Computed values

Compound; Symmetry; System; expt.; Theory; Remark; ε_s
lithium thallium zirconium fluoride (LiTlZrF6); P312; +3% biaxial strain in the (0001) plane; -; PBEsol; -; 11
cubic diamond (C); -; +2.25% shear strain between [001] and [110]; unstrained C (diamond, Fd-3m): static permittivity 5.5; N12; -; 6
Ba2Bi2O2Te2S; C2/m; -; -; PBEsol; doubtful; 37
Zn2TiSnO6; R3; -; -; PBEsol; -; 21
YTlSSe; P-6m2; -; -; PBEsol; -; 22
Mg2Cd2Te3S; Cm; -; -; r²SCAN; -; 9
scandium vanadium oxide (ScVO4); Cmcm; -; -; PBEsol; -; 15
beryllium mercury zinc sulfide (BeHgZnS3); Imm2; -1.5% biaxial strain in the (100) plane; -; r2SCAN+D4; -; 14
Hf3N4; Fd-3m; -; Hf3N4 (amorphous): static permittivity 30 (film, grown by atomic layer deposition); r²SCAN; -; 51
K3SbSe3; R3m; -; -; r²SCAN; -; 8
ordered Cd0.25Mg0.75O; Cmmm; -; -; LDA; -; 14
wolframite-type InVO4; P2/c; -; -; r²SCAN; -; 30